Calculated properties

HfSnTe4 (P2/m, monoclinic) by rev-vdW-DF2 -> density ρ 7.039 g/cc, mean distance to the closest neighbouring atom 2.901 angstrom, unit-cell parameter a 6.537 angstrom, b-axis lattice constant 3.950 angstrom, cell length c 7.380 angstrom, β (conventional cell) 91.29 deg
Sb2NAs (P-4m2, tetragonal) by SCAN -> density of states within about 0.2 eV of the Fermi energy 0.256 states/eV per atom, ⟨v_F⟩ 4.737 10⁵ m/s
Ba3Mn2O8 (barium manganate(V)) (R-3m, rhombohedral) by r2SCAN+rVV10 -> maximum local spin moment 1.674 Bohr magnetons
CdHgS2 (P-4m2, tetragonal), uniaxial [110] strain of +2% by Stillinger-Weber (force field) (remark: without LO-TO splitting) -> highest optical phonon frequency at Γ 367 cm^-1
SnSiGe2O8 (P-1, triclinic) by PBE -> average volume per atom 10.0 Å³/atom
AlB3N2P2 (Imm2, orthorhombic) by GFN1-xTB (tight binding) (remark: doubtful: it relaxed to a cell whose proportions differ from the given one's by over 8%) -> average volume per atom 13.4 Å³/atom
TiSnS2Se2 (Pm, monoclinic), constrained to the ZrSnS2Se2 lattice by LDA -> density of states within about 0.2 eV of the Fermi energy 0.302 states/eV per atom
TaSiC2 (P3m1, trigonal), +4.5% biaxial (0001) strain at constant perpendicular cell length by PBE -> mean distance to the closest neighbouring atom 2.021 angstrom, smallest first-neighbour distance of tantalum 2.106 angstrom, first-shell Ta bond distance (max.) 2.196 angstrom